DFT results

compound  method  remark  result
Co2Si/Si(110) contact, with Cl segregated at the interface  r²SCAN with HSE06 band edges  this method failed its lab check  electron barrier 0.53 eV; hole barrier 0.59 eV
Y2SiO5(20-1)/BaAl2Te4(100) heterojunction  r²SCAN+rVV10 with HSE06 band edges  -  valence offset (film less substrate) -2.39 eV; conduction offset (film less substrate) 2.16 eV